Simulation summary

compound; case; functional; result
the reactant complex of the gas-phase ligand exchange MoOF4 + Al(CH3)3 → MoO(CH3)F3 + Al(CH3)2F; singlet; ωB97X-D3(BJ); "r(Al–F) for the bond made in the reaction 2.15 Å; Mayer bond index of the Al-F bond that the reaction creates 0.17"
gaseous AlFI2; name: fluorodiiodoaluminium; ωB97X-D3(BJ); "Al–F separation 1.643 Å; centre-to-ligand Al–I distance 2.419 Å; F-Al-I bond angle 119 degrees; I–Al–I interatomic angle 123 degrees"
gaseous AlFI; name: fluoroiodoaluminium; ωB97X-D3(BJ); "Al–F separation 1.655 Å; Al–I separation 2.464 Å; F-Al-I bond angle 118 degrees"
the product complex of the gas-phase ligand exchange NbF5 + AlH3 → NbHF4 + AlH2F; singlet; ωB97X-D3(BJ); "r(Al–F) for the bond made in the reaction 1.65 Å; Mayer bond index of the Al-F bond that the reaction creates 1.11"
gaseous AlF3(py)⁻; doublet, anion of: trifluoro(pyridine)aluminium; ωB97X-D3(BJ); "centre-to-ligand Al–F distance 1.692 Å; Al–N separation 1.873 Å; smallest F–Al–F bond angle 109 degrees; θ_max(F–Al–F) 113 degrees; smallest ∠(F–Al–N) 107 degrees; largest F–Al–N bond angle 111 degrees"
formation of Al(SiCl2F)F2 from AlF3 and SiCl2 via gas-phase insertion; -; ωB97X-D3(BJ); "length of the first reactant's aluminum–fluorine bond undergoing reaction 1.64 Å; Mayer bond order (MBO) of the reactive Al–F bond in the first reactant 1.15; Hirshfeld charge q_Al in reactant 1 0.86 e"
gas-phase HfF4···AlH(CH3)2 adduct formed prior to ligand exchange to HfHF3 and Al(CH3)2F; multiplicity: singlet; ωB97X-D3(BJ); "r(Al–F) for the bond made in the reaction 1.80 Å; Mayer bond index of the Al-F bond that the reaction creates 0.60"
gas-phase conversion of AlF3 to Al(NH2NH)F2 via protonolysis by N2H4 with release of HF; -; ωB97X-D3(BJ); "length of the first reactant's aluminum–fluorine bond undergoing reaction 1.64 Å; Mayer bond order (MBO) of the reactive Al–F bond in the first reactant 1.15; Hirshfeld charge q_Al in reactant 1 0.86 e; internuclear distance of the reacting H–N bond in the second reactant 1.02 Å; Mayer bond order of the reacting H-N bond in the second reactant 0.99"